Relaxed structures from a DFT study of the reaction Si-H* + SiH2(NHtBu)2 → Si-SiH2(NHtBu)* + tBuNH2 (ligand exchange on a hydrogen-ended surface) on Si(100)-(2×1), with one H on each dimer atom

They can include metastable forms, forms that only their symmetry keeps from distorting, and reference structures, such as a clean host or a free molecule. Many lattices were held, and may come from another functional. Learned potentials proposed many of the starting structures, and made any amorphous part.

A slab (8 C, 46 H, 2 N and 57 Si atoms), relaxed in r2SCAN+rVV10 with the first 32 atoms held:
113
Lattice="10.8715 0 0 0 10.8715 0 0 0 30" pbc="T T F"
H 0.806 0.806 6.005
H 6.239 0.804 6
H 1.912 1.912 6.005
H 7.35 1.914 6
H 3.524 3.524 6.005
H 8.957 3.522 6
H 4.63 4.63 6.005
H 10.068 4.632 6
H 0.804 6.239 6
H 6.242 6.242 6.005
H 7.348 7.348 6.005
H 1.914 7.35 6
H 3.522 8.957 6
H 8.959 8.959 6.005
H 4.632 10.068 6
H 10.066 10.066 6.005
Si 0 0 6.928
Si 5.436 0 6.928
Si 2.718 2.718 6.928
Si 8.154 2.718 6.928
Si 0 5.436 6.928
Si 5.436 5.436 6.928
Si 2.718 8.154 6.928
Si 8.154 8.154 6.928
Si 4.077 1.359 8.287
Si 9.513 1.359 8.287
Si 1.359 4.077 8.287
Si 6.795 4.077 8.287
Si 4.077 6.795 8.287
Si 9.513 6.795 8.287
Si 1.359 9.513 8.287
Si 6.795 9.513 8.287
Si 8.131 0.023 9.642
Si 5.462 2.694 9.64
Si 10.847 2.741 9.642
Si 8.176 5.412 9.641
Si 2.695 5.461 9.641
Si 0.023 8.133 9.642
Si 5.412 8.177 9.643
Si 2.739 10.849 9.642
Si 1.356 1.358 10.916
Si 4.08 4.078 10.909
Si 6.795 6.794 10.914
Si 9.512 9.513 10.917
Si 6.798 1.359 11.083
Si 9.509 4.075 11.083
Si 1.359 6.798 11.081
Si 4.074 9.512 11.082
Si 10.868 0.001 12.237
Si 2.722 2.719 12.217
Si 5.436 5.434 12.229
Si 8.153 8.152 12.227
Si 8.154 2.716 12.491
Si 10.869 5.439 12.475
Si 2.715 8.156 12.487
Si 5.437 10.87 12.477
Si 9.585 1.278 13.737
Si 4 1.436 13.709
Si 1.439 4.003 13.7
Si 6.714 4.152 13.728
Si 4.153 6.718 13.72
Si 9.437 6.873 13.72
Si 6.872 9.435 13.717
Si 1.276 9.589 13.73
Si 2.217 0.51 14.933
Si 0.519 2.22 14.923
Si 4.916 3.224 14.935
Si 3.219 4.928 14.932
Si 7.646 5.945 14.938
Si 5.942 7.647 14.937
Si 10.359 8.657 14.951
Si 8.652 10.356 14.953
H 2.623 0.135 16.317
H 0.17 2.66 16.305
H 5.27 2.844 16.334
H 2.834 5.298 16.327
H 8.027 5.572 16.334
H 5.566 8.025 16.332
H 10.736 8.259 16.338
H 8.251 10.726 16.341
H 0.126 0.09 17.249
H 9.537 2.107 17.589
H 7.485 3.29 17.739
H 1.917 1.841 17.907
H 6.759 1.714 18.099
N 9.411 1.576 18.441
C 7.215 2.601 18.548
Si 10.444 0.227 18.628
H 3.171 10.668 18.672
C 1.963 2.237 18.926
H 2.869 2.844 19.005
H 9.709 9.862 18.998
H 1.096 2.884 19.083
H 6.47 3.1 19.176
H 9.391 4.167 19.213
C 8.455 2.211 19.355
C 3.226 0.221 19.678
N 0.777 0.302 19.846
H 4.155 0.795 19.763
C 2.003 1.105 19.949
H 7.605 0.326 20.017
C 9.075 3.461 19.989
C 8.063 1.221 20.448
H 3.27 10.267 20.395
H 0.782 10.395 20.493
H 9.953 3.188 20.581
H 8.36 3.971 20.643
H 8.938 0.916 21.032
H 7.346 1.681 21.132
C 2.097 1.692 21.36
H 3.014 2.275 21.485
H 1.24 2.34 21.561
H 2.1 0.892 22.107

A slab (8 C, 46 H, 2 N and 57 Si atoms), relaxed in r2SCAN+rVV10 with the first 32 atoms held:
113
Lattice="10.8715 0 0 0 10.8715 0 0 0 30" pbc="T T F"
H 0.806 0.806 6.005
H 6.239 0.804 6
H 1.912 1.912 6.005
H 7.35 1.914 6
H 3.524 3.524 6.005
H 8.957 3.522 6
H 4.63 4.63 6.005
H 10.068 4.632 6
H 0.804 6.239 6
H 6.242 6.242 6.005
H 7.348 7.348 6.005
H 1.914 7.35 6
H 3.522 8.957 6
H 8.959 8.959 6.005
H 4.632 10.068 6
H 10.066 10.066 6.005
Si 0 0 6.928
Si 5.436 0 6.928
Si 2.718 2.718 6.928
Si 8.154 2.718 6.928
Si 0 5.436 6.928
Si 5.436 5.436 6.928
Si 2.718 8.154 6.928
Si 8.154 8.154 6.928
Si 4.077 1.359 8.287
Si 9.513 1.359 8.287
Si 1.359 4.077 8.287
Si 6.795 4.077 8.287
Si 4.077 6.795 8.287
Si 9.513 6.795 8.287
Si 1.359 9.513 8.287
Si 6.795 9.513 8.287
Si 8.132 0.023 9.643
Si 5.463 2.692 9.64
Si 10.846 2.741 9.641
Si 8.174 5.411 9.644
Si 2.693 5.464 9.639
Si 0.019 8.135 9.641
Si 5.412 8.175 9.643
Si 2.746 10.846 9.642
Si 1.354 1.352 10.907
Si 4.083 4.084 10.904
Si 6.797 6.798 10.919
Si 9.509 9.512 10.921
Si 6.797 1.359 11.085
Si 9.504 4.068 11.085
Si 1.357 6.801 11.077
Si 4.084 9.513 11.087
Si 10.864 0.006 12.234
Si 2.716 2.723 12.198
Si 5.437 5.437 12.231
Si 8.138 8.168 12.239
Si 8.161 2.699 12.5
Si 10.854 5.449 12.466
Si 2.712 8.161 12.481
Si 5.46 10.857 12.49
Si 9.537 1.201 13.749
Si 4.004 1.441 13.679
Si 1.428 4.013 13.679
Si 6.718 4.149 13.727
Si 4.152 6.73 13.716
Si 9.431 6.887 13.714
Si 1.259 9.578 13.724
Si 6.925 9.471 13.767
Si 2.218 0.516 14.887
Si 0.493 2.208 14.857
Si 4.892 3.238 14.908
Si 3.203 4.939 14.912
Si 7.64 5.954 14.927
Si 5.942 7.667 14.928
Si 10.305 8.701 14.936
Si 8.594 10.408 15.172
H 2.643 0.177 16.283
H 0.168 2.654 16.266
H 5.191 2.865 16.323
H 2.821 5.29 16.317
H 8.017 5.582 16.331
H 5.562 8.007 16.338
H 10.76 8.216 16.282
H 9.011 0.461 17.069
H 7.007 1.612 17.092
H 7.984 3.086 17.175
H 0.648 10.469 17.312
H 10.005 1.755 17.411
H 1.799 1.755 17.823
C 7.462 2.333 17.775
N 9.502 1.009 17.915
H 6.667 2.842 18.325
Si 10.722 10.661 18.533
C 8.405 1.64 18.75
H 3.152 10.676 18.703
C 1.859 2.211 18.816
H 2.753 2.84 18.817
H 7.319 10.635 18.812
H 9.926 9.491 18.936
H 0.991 2.859 18.965
H 9.519 3.454 19.161
C 7.679 0.532 19.501
C 3.198 0.292 19.68
H 4.106 0.904 19.708
C 9.018 2.651 19.71
N 0.736 0.313 19.885
C 1.955 1.154 19.912
H 6.818 0.959 20.02
H 8.322 0.062 20.251
H 8.222 3.105 20.307
H 9.738 2.179 20.382
H 3.282 10.389 20.449
H 0.632 10.632 20.726
C 2.029 1.828 21.281
H 2.916 2.462 21.35
H 1.146 2.449 21.455
H 2.089 1.08 22.079

A slab (8 C, 46 H, 2 N and 57 Si atoms), relaxed in r2SCAN+rVV10 with the first 32 atoms held:
113
Lattice="10.8715 0 0 0 10.8715 0 0 0 30" pbc="T T F"
H 0.806 0.806 6.005
H 6.239 0.804 6
H 1.912 1.912 6.005
H 7.35 1.914 6
H 3.524 3.524 6.005
H 8.957 3.522 6
H 4.63 4.63 6.005
H 10.068 4.632 6
H 0.804 6.239 6
H 6.242 6.242 6.005
H 7.348 7.348 6.005
H 1.914 7.35 6
H 3.522 8.957 6
H 8.959 8.959 6.005
H 4.632 10.068 6
H 10.066 10.066 6.005
Si 0 0 6.928
Si 5.436 0 6.928
Si 2.718 2.718 6.928
Si 8.154 2.718 6.928
Si 0 5.436 6.928
Si 5.436 5.436 6.928
Si 2.718 8.154 6.928
Si 8.154 8.154 6.928
Si 4.077 1.359 8.287
Si 9.513 1.359 8.287
Si 1.359 4.077 8.287
Si 6.795 4.077 8.287
Si 4.077 6.795 8.287
Si 9.513 6.795 8.287
Si 1.359 9.513 8.287
Si 6.795 9.513 8.287
Si 8.131 0.022 9.642
Si 5.461 2.694 9.642
Si 10.848 2.742 9.642
Si 8.176 5.412 9.643
Si 2.695 5.459 9.642
Si 0.023 8.131 9.642
Si 5.413 8.176 9.643
Si 2.741 10.848 9.642
Si 1.357 1.358 10.914
Si 4.079 4.077 10.911
Si 6.795 6.795 10.916
Si 9.509 9.511 10.916
Si 6.797 1.358 11.083
Si 9.511 4.076 11.083
Si 1.359 6.796 11.081
Si 4.076 9.511 11.083
Si 10.867 0 12.228
Si 2.721 2.717 12.222
Si 5.435 5.436 12.229
Si 8.154 8.151 12.234
Si 8.154 2.716 12.487
Si 10.87 5.438 12.48
Si 2.717 8.153 12.484
Si 5.438 10.869 12.481
Si 9.588 1.278 13.728
Si 3.997 1.431 13.713
Si 1.438 4 13.709
Si 6.714 4.151 13.722
Si 4.153 6.716 13.724
Si 9.437 6.871 13.727
Si 6.873 9.435 13.724
Si 1.275 9.588 13.718
Si 2.214 0.498 14.933
Si 0.515 2.213 14.928
Si 4.921 3.22 14.934
Si 3.222 4.924 14.938
Si 7.645 5.939 14.94
Si 5.943 7.644 14.941
Si 10.364 8.662 14.948
Si 8.659 10.361 14.951
H 2.619 0.089 16.307
H 0.132 2.645 16.304
H 5.294 2.839 16.327
H 2.84 5.297 16.333
H 8.019 5.559 16.336
H 5.568 8.02 16.336
H 10.745 8.281 16.341
H 8.277 10.734 16.345
H 0.336 0.41 17.483
H 2.318 2.108 17.591
H 9.194 1.954 17.772
H 7.076 2.862 18.063
H 6.663 1.14 18.169
H 3.582 3.048 18.398
C 2.887 2.211 18.52
N 9.274 1.454 18.648
H 0.458 3.554 18.553
H 3.469 1.296 18.664
C 6.923 2.026 18.755
Si 10.735 0.598 18.884
H 1.755 4.553 19.224
H 6.076 2.279 19.4
C 1.103 3.698 19.425
H 10.504 10.149 19.521
C 8.185 1.782 19.58
C 1.939 2.45 19.702
H 8.71 3.886 19.733
N 1.051 1.293 19.923
H 7.726 10.569 19.967
H 0.466 3.936 20.279
C 8.512 3.038 20.395
H 1.477 0.616 20.545
C 7.959 0.607 20.528
H 3.415 3.529 20.872
C 2.76 2.66 20.974
H 9.4 2.868 21.008
H 8.845 0.415 21.14
H 7.68 3.304 21.056
H 7.128 0.825 21.205
H 3.39 1.786 21.176
H 2.102 2.818 21.833

A slab (8 C, 46 H, 2 N and 57 Si atoms), relaxed in r2SCAN+rVV10 with the first 32 atoms held:
113
Lattice="10.8715 0 0 0 10.8715 0 0 0 30" pbc="T T F"
H 0.806 0.806 6.005
H 6.239 0.804 6
H 1.912 1.912 6.005
H 7.35 1.914 6
H 3.524 3.524 6.005
H 8.957 3.522 6
H 4.63 4.63 6.005
H 10.068 4.632 6
H 0.804 6.239 6
H 6.242 6.242 6.005
H 7.348 7.348 6.005
H 1.914 7.35 6
H 3.522 8.957 6
H 8.959 8.959 6.005
H 4.632 10.068 6
H 10.066 10.066 6.005
Si 0 0 6.928
Si 5.436 0 6.928
Si 2.718 2.718 6.928
Si 8.154 2.718 6.928
Si 0 5.436 6.928
Si 5.436 5.436 6.928
Si 2.718 8.154 6.928
Si 8.154 8.154 6.928
Si 4.077 1.359 8.287
Si 9.513 1.359 8.287
Si 1.359 4.077 8.287
Si 6.795 4.077 8.287
Si 4.077 6.795 8.287
Si 9.513 6.795 8.287
Si 1.359 9.513 8.287
Si 6.795 9.513 8.287
Si 8.13 0.022 9.642
Si 5.462 2.691 9.64
Si 10.849 2.741 9.642
Si 8.177 5.413 9.641
Si 2.693 5.461 9.64
Si 0.018 8.134 9.642
Si 5.414 8.175 9.644
Si 2.744 10.847 9.643
Si 1.357 1.355 10.913
Si 4.079 4.076 10.906
Si 6.798 6.795 10.918
Si 9.505 9.511 10.92
Si 6.797 1.359 11.083
Si 9.511 4.077 11.081
Si 1.355 6.797 11.078
Si 4.08 9.511 11.085
Si 10.859 0.007 12.229
Si 2.72 2.72 12.217
Si 5.437 5.43 12.224
Si 8.149 8.153 12.243
Si 8.158 2.716 12.483
Si 10.866 5.443 12.479
Si 2.71 8.157 12.479
Si 5.449 10.862 12.487
Si 9.57 1.27 13.727
Si 4.002 1.433 13.705
Si 1.438 4.006 13.704
Si 6.721 4.153 13.722
Si 4.152 6.718 13.707
Si 9.438 6.878 13.734
Si 6.904 9.456 13.749
Si 1.259 9.583 13.715
Si 2.197 0.511 14.899
Si 0.501 2.22 14.908
Si 4.923 3.225 14.927
Si 3.223 4.931 14.929
Si 7.648 5.94 14.945
Si 5.944 7.64 14.92
Si 10.334 8.687 14.95
Si 8.649 10.41 15.037
H 2.579 0.133 16.291
H 0.167 2.614 16.308
H 5.29 2.844 16.331
H 2.849 5.303 16.327
H 8.006 5.563 16.346
H 5.512 7.957 16.321
H 10.747 8.29 16.332
H 5.622 0.598 17.05
H 5.683 9.821 17.018
H 7.835 1.328 17.3
H 7.899 9.171 17.433
Si 8.04 10.701 17.351
N 6.001 10.649 17.529
H 0.711 0.755 17.89
H 9.695 2.453 18.023
H 3.566 9.669 18.244
H 3.502 0.567 18.316
N 9.165 10.681 18.67
C 3.896 10.546 18.81
H 9.447 9.735 18.906
C 5.414 10.6 18.92
C 0.595 0.576 18.962
H 5.532 1.89 19.118
C 9.602 2.221 19.085
H 5.703 8.449 19.058
H 0.912 10.42 19.169
C 10.008 0.78 19.381
H 8.571 2.422 19.384
H 1.262 1.256 19.502
H 10.257 2.897 19.642
C 5.939 9.354 19.625
C 5.844 0.99 19.657
H 6.928 1.017 19.781
H 7.02 9.403 19.762
H 3.453 10.492 19.808
H 5.38 1.007 20.647
H 5.465 9.275 20.607
C 9.877 0.515 20.885
H 10.159 10.355 21.12
H 8.845 0.668 21.215
H 10.526 1.182 21.461

A slab (8 C, 46 H, 2 N and 57 Si atoms), relaxed in r2SCAN+rVV10 with the first 32 atoms held:
113
Lattice="10.8715 0 0 0 10.8715 0 0 0 30" pbc="T T F"
H 0.806 0.806 6.005
H 6.239 0.804 6
H 1.912 1.912 6.005
H 7.35 1.914 6
H 3.524 3.524 6.005
H 8.957 3.522 6
H 4.63 4.63 6.005
H 10.068 4.632 6
H 0.804 6.239 6
H 6.242 6.242 6.005
H 7.348 7.348 6.005
H 1.914 7.35 6
H 3.522 8.957 6
H 8.959 8.959 6.005
H 4.632 10.068 6
H 10.066 10.066 6.005
Si 0 0 6.928
Si 5.436 0 6.928
Si 2.718 2.718 6.928
Si 8.154 2.718 6.928
Si 0 5.436 6.928
Si 5.436 5.436 6.928
Si 2.718 8.154 6.928
Si 8.154 8.154 6.928
Si 4.077 1.359 8.287
Si 9.513 1.359 8.287
Si 1.359 4.077 8.287
Si 6.795 4.077 8.287
Si 4.077 6.795 8.287
Si 9.513 6.795 8.287
Si 1.359 9.513 8.287
Si 6.795 9.513 8.287
Si 8.13 0.023 9.642
Si 5.461 2.692 9.64
Si 10.849 2.742 9.642
Si 8.177 5.413 9.642
Si 2.693 5.461 9.64
Si 0.018 8.134 9.643
Si 5.414 8.175 9.643
Si 2.743 10.848 9.643
Si 1.357 1.356 10.914
Si 4.078 4.076 10.906
Si 6.798 6.795 10.917
Si 9.505 9.512 10.921
Si 6.797 1.36 11.084
Si 9.511 4.077 11.082
Si 1.355 6.797 11.079
Si 4.08 9.512 11.085
Si 10.859 0.007 12.23
Si 2.719 2.721 12.219
Si 5.436 5.43 12.223
Si 8.148 8.153 12.242
Si 8.158 2.716 12.484
Si 10.866 5.442 12.48
Si 2.71 8.157 12.478
Si 5.449 10.863 12.488
Si 9.571 1.271 13.73
Si 4.002 1.434 13.706
Si 1.437 4.006 13.708
Si 6.721 4.153 13.722
Si 4.151 6.718 13.705
Si 9.438 6.878 13.733
Si 6.905 9.456 13.748
Si 1.261 9.584 13.715
Si 2.198 0.512 14.902
Si 0.5 2.219 14.915
Si 4.923 3.226 14.928
Si 3.224 4.932 14.931
Si 7.647 5.942 14.944
Si 5.943 7.64 14.916
Si 10.336 8.687 14.947
Si 8.65 10.409 15.037
H 2.582 0.133 16.292
H 0.163 2.609 16.316
H 5.291 2.843 16.331
H 2.85 5.308 16.328
H 8.003 5.569 16.345
H 5.506 7.952 16.317
H 10.747 8.288 16.33
H 5.69 9.809 16.988
H 5.644 0.583 17.085
H 7.868 1.278 17.357
H 7.889 9.114 17.383
Si 8.046 10.646 17.358
N 6.014 10.612 17.533
H 0.695 0.647 17.894
H 9.717 2.362 18.14
H 3.576 9.611 18.195
H 3.516 0.506 18.329
N 9.159 10.563 18.685
C 3.903 10.467 18.795
H 9.431 9.606 18.884
C 5.42 10.512 18.918
C 0.601 0.425 18.96
H 5.697 8.357 18.977
H 0.916 10.26 19.118
H 5.551 1.793 19.194
C 9.63 2.08 19.19
C 10.025 0.624 19.417
H 1.285 1.079 19.512
H 8.604 2.277 19.507
C 5.934 9.238 19.58
C 5.851 0.872 19.705
H 7.015 9.276 19.726
H 6.933 0.886 19.84
H 10.297 2.723 19.773
H 3.451 10.379 19.786
H 5.452 9.126 20.554
H 5.376 0.859 20.689
C 9.919 0.301 20.913
H 10.192 10.129 21.1
H 8.895 0.452 21.267
H 10.587 0.937 21.502

A slab (8 C, 46 H, 2 N and 57 Si atoms), relaxed in r2SCAN+rVV10 with the first 32 atoms held:
113
Lattice="10.8715 0 0 0 10.8715 0 0 0 30" pbc="T T F"
H 0.806 0.806 6.005
H 6.239 0.804 6
H 1.912 1.912 6.005
H 7.35 1.914 6
H 3.524 3.524 6.005
H 8.957 3.522 6
H 4.63 4.63 6.005
H 10.068 4.632 6
H 0.804 6.239 6
H 6.242 6.242 6.005
H 7.348 7.348 6.005
H 1.914 7.35 6
H 3.522 8.957 6
H 8.959 8.959 6.005
H 4.632 10.068 6
H 10.066 10.066 6.005
Si 0 0 6.928
Si 5.436 0 6.928
Si 2.718 2.718 6.928
Si 8.154 2.718 6.928
Si 0 5.436 6.928
Si 5.436 5.436 6.928
Si 2.718 8.154 6.928
Si 8.154 8.154 6.928
Si 4.077 1.359 8.287
Si 9.513 1.359 8.287
Si 1.359 4.077 8.287
Si 6.795 4.077 8.287
Si 4.077 6.795 8.287
Si 9.513 6.795 8.287
Si 1.359 9.513 8.287
Si 6.795 9.513 8.287
Si 8.13 0.024 9.644
Si 5.464 2.691 9.638
Si 10.848 2.741 9.644
Si 8.178 5.409 9.641
Si 2.693 5.46 9.642
Si 0.019 8.136 9.641
Si 5.413 8.176 9.643
Si 2.74 10.849 9.643
Si 1.355 1.355 10.919
Si 4.081 4.072 10.903
Si 6.798 6.791 10.912
Si 9.509 9.514 10.92
Si 6.796 1.361 11.086
Si 9.509 4.074 11.086
Si 1.354 6.8 11.076
Si 4.079 9.517 11.083
Si 10.859 0.006 12.242
Si 2.729 2.713 12.218
Si 5.437 5.428 12.218
Si 8.153 8.149 12.23
Si 8.152 2.718 12.496
Si 10.865 5.444 12.477
Si 2.711 8.16 12.474
Si 5.446 10.869 12.487
Si 4.009 1.437 13.723
Si 1.446 4.011 13.688
Si 6.714 4.158 13.729
Si 4.152 6.72 13.692
Si 9.434 6.877 13.73
Si 6.896 9.445 13.722
Si 1.274 9.589 13.723
Si 9.578 1.281 13.75
Si 2.206 0.515 14.923
Si 0.523 2.235 14.912
Si 4.917 3.237 14.939
Si 3.221 4.942 14.919
Si 7.633 5.957 14.941
Si 5.923 7.654 14.918
Si 10.358 8.671 14.951
Si 8.66 10.378 15.012
H 2.563 0.142 16.327
H 0.202 2.666 16.301
H 5.267 2.876 16.343
H 2.835 5.322 16.312
H 8.001 5.589 16.341
H 5.478 7.986 16.301
H 10.757 8.269 16.335
H 6.236 0.4 16.576
H 8.637 2.291 16.679
Si 7.469 10.579 17.049
H 7.206 9.161 17.378
C 8.333 2.65 17.669
H 7.25 2.806 17.66
H 4.042 9.944 17.682
H 8.817 3.616 17.829
H 10.607 1.039 17.872
H 3.696 1.453 18.128
N 8.086 0.376 18.501
N 4.524 9.796 18.565
H 5.32 1.414 18.839
C 10.249 1.477 18.808
C 8.731 1.667 18.765
H 4.319 8.84 18.845
H 1.939 10.679 18.925
H 10.775 2.424 18.969
C 4.257 1.277 19.053
H 8.307 10.56 19.211
H 10.517 0.797 19.622
C 4.009 10.736 19.576
H 3.94 2.024 19.786
C 2.514 10.535 19.845
C 8.245 2.192 20.119
H 7.164 2.347 20.105
H 2.32 9.521 20.211
H 8.733 3.138 20.368
H 2.14 0.371 20.593
H 5.873 10.667 20.664
H 8.476 1.474 20.913
C 4.809 10.503 20.855
H 4.677 9.476 21.213
H 4.484 0.309 21.649

A slab (8 C, 46 H, 2 N and 57 Si atoms), relaxed in r2SCAN+rVV10 with the first 32 atoms held:
113
Lattice="10.8715 0 0 0 10.8715 0 0 0 30" pbc="T T F"
H 0.806 0.806 6.005
H 6.239 0.804 6
H 1.912 1.912 6.005
H 7.35 1.914 6
H 3.524 3.524 6.005
H 8.957 3.522 6
H 4.63 4.63 6.005
H 10.068 4.632 6
H 0.804 6.239 6
H 6.242 6.242 6.005
H 7.348 7.348 6.005
H 1.914 7.35 6
H 3.522 8.957 6
H 8.959 8.959 6.005
H 4.632 10.068 6
H 10.066 10.066 6.005
Si 0 0 6.928
Si 5.436 0 6.928
Si 2.718 2.718 6.928
Si 8.154 2.718 6.928
Si 0 5.436 6.928
Si 5.436 5.436 6.928
Si 2.718 8.154 6.928
Si 8.154 8.154 6.928
Si 4.077 1.359 8.287
Si 9.513 1.359 8.287
Si 1.359 4.077 8.287
Si 6.795 4.077 8.287
Si 4.077 6.795 8.287
Si 9.513 6.795 8.287
Si 1.359 9.513 8.287
Si 6.795 9.513 8.287
Si 8.131 0.023 9.644
Si 5.465 2.69 9.637
Si 10.849 2.74 9.644
Si 8.178 5.409 9.641
Si 2.693 5.461 9.64
Si 0.018 8.137 9.642
Si 5.413 8.177 9.643
Si 2.74 10.849 9.643
Si 1.355 1.354 10.92
Si 4.082 4.073 10.899
Si 6.799 6.793 10.912
Si 9.508 9.515 10.924
Si 6.798 1.359 11.087
Si 9.509 4.072 11.085
Si 1.354 6.802 11.076
Si 4.078 9.516 11.084
Si 10.859 0.006 12.246
Si 2.731 2.716 12.214
Si 5.437 5.428 12.215
Si 8.148 8.152 12.235
Si 8.154 2.714 12.497
Si 10.865 5.444 12.472
Si 2.71 8.161 12.477
Si 5.444 10.869 12.487
Si 4.009 1.44 13.719
Si 1.448 4.013 13.683
Si 6.713 4.155 13.724
Si 4.153 6.718 13.691
Si 9.432 6.873 13.727
Si 6.887 9.443 13.732
Si 1.276 9.593 13.728
Si 9.579 1.277 13.759
Si 2.213 0.52 14.926
Si 0.528 2.24 14.909
Si 4.92 3.237 14.942
Si 3.222 4.941 14.917
Si 7.635 5.948 14.939
Si 5.925 7.644 14.922
Si 10.356 8.664 14.949
Si 8.655 10.369 15.018
H 2.582 0.152 16.325
H 0.211 2.683 16.294
H 5.279 2.878 16.346
H 2.836 5.327 16.308
H 8.005 5.572 16.338
H 5.483 7.966 16.308
H 10.751 8.265 16.335
H 6.76 0.966 16.988
Si 7.658 10.669 17.15
H 0.001 0.402 17.26
H 9.024 2.251 17.309
H 6.886 9.42 17.336
C 0.084 0.53 18.343
H 3.784 0.847 18.335
C 9.137 2.273 18.398
H 3.64 10.1 18.42
H 0.852 1.286 18.538
N 4.259 0.004 18.648
H 9.867 3.051 18.634
N 8.587 10.788 18.596
H 8.174 2.551 18.835
H 0.424 10.451 18.768
C 9.6 0.924 18.939
H 8.798 9.892 19.02
H 6.31 1.18 19.818
H 6.165 9.583 19.954
C 4.486 0.061 20.101
H 4.874 2.197 20.062
H 4.617 8.77 20.254
C 5.373 1.272 20.373
C 9.712 0.992 20.462
C 5.219 9.653 20.497
H 2.634 1.084 20.607
H 2.529 10.19 20.694
H 10.466 1.725 20.765
H 10.01 0.02 20.87
C 3.178 0.178 20.893
H 8.752 1.269 20.905
H 5.601 1.356 21.44
H 5.425 9.637 21.57
H 3.363 0.221 21.972

A slab (8 C, 46 H, 2 N and 57 Si atoms), relaxed in r2SCAN+rVV10 with the first 32 atoms held:
113
Lattice="10.8715 0 0 0 10.8715 0 0 0 30" pbc="T T F"
H 0.806 0.806 6.005
H 6.239 0.804 6
H 1.912 1.912 6.005
H 7.35 1.914 6
H 3.524 3.524 6.005
H 8.957 3.522 6
H 4.63 4.63 6.005
H 10.068 4.632 6
H 0.804 6.239 6
H 6.242 6.242 6.005
H 7.348 7.348 6.005
H 1.914 7.35 6
H 3.522 8.957 6
H 8.959 8.959 6.005
H 4.632 10.068 6
H 10.066 10.066 6.005
Si 0 0 6.928
Si 5.436 0 6.928
Si 2.718 2.718 6.928
Si 8.154 2.718 6.928
Si 0 5.436 6.928
Si 5.436 5.436 6.928
Si 2.718 8.154 6.928
Si 8.154 8.154 6.928
Si 4.077 1.359 8.287
Si 9.513 1.359 8.287
Si 1.359 4.077 8.287
Si 6.795 4.077 8.287
Si 4.077 6.795 8.287
Si 9.513 6.795 8.287
Si 1.359 9.513 8.287
Si 6.795 9.513 8.287
Si 8.131 0.024 9.643
Si 5.46 2.694 9.641
Si 10.848 2.741 9.642
Si 8.178 5.411 9.64
Si 2.694 5.459 9.642
Si 0.022 8.132 9.642
Si 5.413 8.176 9.642
Si 2.742 10.848 9.64
Si 1.361 1.36 10.912
Si 4.077 4.075 10.912
Si 6.795 6.791 10.913
Si 9.512 9.514 10.917
Si 6.797 1.361 11.083
Si 9.51 4.076 11.082
Si 1.357 6.795 11.081
Si 4.076 9.513 11.08
Si 0.003 0.004 12.227
Si 2.72 2.717 12.227
Si 5.437 5.43 12.227
Si 8.152 8.15 12.227
Si 5.435 0.002 12.479
Si 8.154 2.72 12.489
Si 10.87 5.434 12.48
Si 2.717 8.154 12.478
Si 9.597 1.287 13.723
Si 4.001 1.436 13.72
Si 1.437 3.999 13.715
Si 6.714 4.153 13.73
Si 4.151 6.715 13.709
Si 9.434 6.869 13.72
Si 6.865 9.433 13.714
Si 1.285 9.591 13.718
Si 2.216 0.504 14.94
Si 0.519 2.21 14.941
Si 4.919 3.227 14.942
Si 3.221 4.933 14.934
Si 7.637 5.953 14.936
Si 5.93 7.648 14.932
Si 10.368 8.658 14.931
Si 8.667 10.356 14.911
H 2.595 0.126 16.334
H 0.166 2.6 16.337
H 5.273 2.851 16.341
H 2.842 5.313 16.327
H 8.01 5.593 16.335
H 5.533 8.015 16.321
H 10.734 8.295 16.334
H 8.292 10.72 16.303
H 7.986 3.192 16.796
H 9.042 1.912 17.399
H 7.284 1.724 17.513
H 8.016 8.147 17.527
H 6.454 10.159 17.547
C 8.103 2.443 17.585
H 9.173 10.05 18.162
H 9.151 4.907 18.251
H 6.624 4.601 18.418
C 7.811 8.016 18.597
C 6.31 10.023 18.624
H 6.944 7.355 18.69
H 5.419 9.404 18.771
H 10.225 3.629 18.857
C 8.116 3.116 18.955
C 9.265 4.13 19.015
H 6.132 0.133 19.073
H 5.956 3.12 19.14
H 8.678 7.528 19.052
N 8.746 10.2 19.066
C 6.785 3.832 19.181
H 10.604 0.971 19.254
C 7.547 9.37 19.257
Si 9.305 0.696 19.93
N 8.283 2.083 19.99
H 9.293 4.619 19.994
H 6.771 4.322 20.16
C 7.302 9.177 20.751
H 8.136 2.46 20.919
H 6.433 8.533 20.912
H 8.173 8.722 21.231
H 7.102 10.134 21.243
H 9.508 0.385 21.366
